Computed values

DD-PBE0 on HSE06 geometries predicts that the S_O-W_Hf associate in baddeleyite-type HfO₂ (charge -1, spin 3/2, on the O site with 3 Hf at a mean 2.08 Å, about C1 symmetry, nucleus: W with 5 O at 2.02 to 2.20 Å and 1 S at 2.29 Å, part of the defect and with the most spin) has a net spin on the atom (in its Voronoi cell) of 2.179 electrons.